CH2Cl2⁺ → Cl⁺ + CH2Cl in the gas phase by ωB97M-V//ωB97X-D3(BJ) (remark: not checked against measurements) → dissociation energy at 0 K 5.38 eV
loss of F⁻ from gaseous SeO2F⁻ to give SeO2 by ωB97M-V//ωB97X-D3(BJ) (remark: not checked against measurements) → dissociation energy at 0 K 2.88 eV
gas-phase reaction TeH(NCO)⁻ → TeH⁻ + NCO by ωB97M-V//ωB97X-D3(BJ) (remark: not checked against measurements) → dissociation energy at 0 K 2.01 eV
TiOCl⁺ → O⁺ + TiCl in the gas phase by ωB97M-V//ωB97X-D3(BJ) (remark: not checked against measurements) → dissociation energy at 0 K 12.49 eV